Within Pollmann-Büttner model on r2SCAN+rVV10, with the ions' screening, AlPO4 (I-4, no. 82) is found to have a direct exciton binding energy including phonon screening of 0.9526 eV and a direct exciton radius aX (lattice polarisation included) of 2.4 Å.